First-principles data

| Formula | System | Functional | Remark | Zinc-67 quadrupolar coupling C_Q [MHz] |
|---|---|---|---|---|
| amorphous InGaZnO₄ generated with a cooling rate of 3 K/ps | Zn atom (bonded to 3 O; to 4 O without the defect; 1.38 Å from the defect) at an O vacancy (charge 0; the missing O was bonded to 2 Ga and 1 Zn; nearest metals Zn at 1.4 Å, Ga at 1.6 Å, Ga at 2.6 Å, Ga at 3.2 Å and Zn at 3.5 Å) | LAK on r²SCAN geometries | such values missed their lab check; a learned potential made the glass; the sign means little, as η is near 1 | -9.2 |